{"formula": "K₃O₈Ta", "sg": "I4̄2m, no. 121", "xc": "DFT-HSE06", "remark": "with a line 80% as strong at 531 cm⁻¹", "frequency of the most intense IR-active phonon with the HSE06 hybrid functional [cm^-1]": 431}